{"compound": "the reaction Al(C2H5)I* → AlI* + C2H5* on Al-terminated θ-CuAl2(001)", "method": "optB88-vdW//rev-vdW-DF2", "remark": "the same calculation in rev-vdW-DF2 missed its lab check", "activation barrier from the adsorbed reactant [eV]": 0.55}
{"compound": "adlayer of dmap on Ni/Si-terminated NiSi(111)", "system": "1.54 nm² cell, dmap: 1-dimethylamino-2-propoxide", "method": "RPBE//rev-vdW-DF2", "remark": "not checked against measurements", "mean formation energy per adsorbate (0.6 per nm², against CH4(g), H2O(g), NH3(g) and H2(g)) [eV]": 5.03, "mean formation energy per adsorbate (1.3 per nm², against CH4(g), H2O(g), NH3(g) and H2(g)) [eV]": 5.22, "mean formation energy per adsorbate (1.9 per nm², against CH4(g), H2O(g), NH3(g) and H2(g)) [eV]": 5.33, "mean formation energy per adsorbate (2.6 per nm², against CH4(g), H2O(g), NH3(g) and H2(g)) [eV]": 5.37, "mean formation energy per adsorbate (3.9 per nm², against CH4(g), H2O(g), NH3(g) and H2(g)) [eV]": 5.81}
{"compound": "alpha-quartz SiO2", "space_group": "P3221", "system": "Tc on Si's site, in its lowest form at each charge", "method": "DD-r2SCAN", "remark": "the spin is unsure; not checked against measurements", "relaxation volume (charge 0) [Å³]": 11.2}
{"compound": "MoO–acac bond cleavage in MoO(acac)*, leaving MoO* and acac*, on Mo(111)", "system": "acac: acetylacetonate", "method": "harmonic transition-state theory on r2SCAN+rVV10//rev-vdW-DF2", "remark": "the same calculation in rev-vdW-DF2 missed its lab check on barriers; only an estimate, as no saddle converged", "log10 of the forward rate constant in s⁻¹ (200 °C)": 0.6, "log10 of the forward rate constant in s⁻¹ (300 °C)": 2.9, "log10 of the forward rate constant in s⁻¹ (400 °C)": 4.5, "log10 of the backward rate constant in s⁻¹ (300 °C, per site at unit coverages)": 2.5}
{"compound": "amorphous InGaZnO4 of low density (5.53 g/cm³)", "system": "H atom (neighbours Zn at 1.60 Å (which has 2 O), In at 2.01 Å (5 O); nearest O at 2.81 and 2.82 Å) at an O vacancy holding one H (charge 0; as H on metal; the missing O was bonded to 2 In, 1 Ga and 1 Zn; nearest metals Zn at 1.6 Å, In at 2.1 Å, In at 2.7 Å, Ga at 3.2 Å and Zn at 3.5 Å)", "method": "HSE06 on r2SCAN geometries", "remark": "not checked against measurements; a learned potential made the glass; this form is never the stable one in HSE06", "isotropic ¹H hyperfine coupling [MHz]": 190, "principal ¹H hyperfine value (smallest in size) [MHz]": 185, "principal ¹H hyperfine value (middle in size) [MHz]": 186, "principal ¹H hyperfine value (largest in size) [MHz]": 199}
{"compound": "gaseous ReO2(OMe)⁺", "system": "doublet, cation of: methoxodioxorhenium", "method": "ωB97X-D3(BJ)", "shortest Re-O distance (center to ligand) [Å]": 1.662, "longest Re-O distance (center to ligand) [Å]": 1.773, "smallest O-Re-O angle [degrees]": 111, "largest O-Re-O angle [degrees]": 118}
{"compound": "amorphous indium gallium zinc oxide with an atomic ratio of In:Ga:Zn = 3:1:2", "system": "O atom (bonded to 3 In; 3.59 Å from the defect) at interstitial H (charge -1; as a hydroxyl; nearest metals In at 2.3 Å, In at 2.4 Å, In at 2.4 Å, In at 2.8 Å and In at 2.9 Å)", "method": "LAK on r2SCAN geometries", "remark": "such values missed their lab check; a learned potential made the glass; it may ionize in a larger cell; metals trap two of the electrons, and in HSE06 such forms are almost never as stable as charge +1", "quadrupole coupling C_Q of ¹⁷O [MHz]": 4.86}
{"compound": "the gas-phase reaction Al(iPr-amd)Cl2 → Al(CH3)Cl2 + CH3CH(CH3)NCNCH(CH3)CH3", "system": "iPr-amd: N,N'-diisopropylacetamidinate", "method": "transition-state theory on CCSD(T)//PBE0-D3(BJ) with Lindemann falloff", "remark": "the same calculation in ωB97M-V missed its lab check on main-group rates; the saddle lies below the separated products; a bond opens before this saddle, over an unknown barrier", "log10 of an upper bound on the rate constant in s⁻¹ (300 °C, in 100 Pa of N2)": -9.8}
{"compound": "the gas-phase dissociative electron attachment e⁻ + TeMe(NCO) → Te(NCO)⁻ + CH3", "method": "B2GP-PLYP-D3(BJ)//ωB97X-D3(BJ)", "remark": "not checked against measurements", "thermochemical threshold energy at 0 K [eV]": -0.25}
{"compound": "Co1 P1 Zr1", "space_group": "No. 62", "system": "r2SCAN cell and atomic positions, with c > a > b", "method": "PBEsol + Boltzmann transport with a constant mean free path", "remark": "not checked against measurements", "transverse orbital magnetoresistance Δρ/ρ (averaged over three axes, with field times mean free path at 100 T nm) [%]": 2.9, "transverse orbital magnetoresistance Δρ/ρ (averaged over three axes, with field times mean free path at 1000 T nm) [%]": 120, "longitudinal orbital magnetoresistance Δρ/ρ (averaged over three axes, with field times mean free path at 100 T nm) [%]": 0.65, "longitudinal orbital magnetoresistance Δρ/ρ (averaged over three axes, with field times mean free path at 1000 T nm) [%]": 12}
{"compound": "molybdenum disilicide", "space_group": "No. 139", "system": "Pd_Mo", "method": "r²SCAN", "remark": "not checked against measurements", "formation energy relative to that of Pd's most stable site (extreme Mo-rich limit, where a native defect costs no energy) [eV]": 3.67, "formation energy relative to that of Pd's most stable site (extreme Si-rich limit, where a native defect costs no energy) [eV]": 0.00, "formation energy relative to that of Pd's most stable site (chemical potentials midway between their two extremes) [eV]": 0.00}
{"compound": "gas-phase electron-impact dissociative ionization SiBrI2 + e⁻ → I⁺ + SiBrI + 2e⁻", "method": "ωB97M-V//ωB97X-D3(BJ)", "remark": "not checked against measurements", "thermochemical threshold energy at 0 K [eV]": 11.64}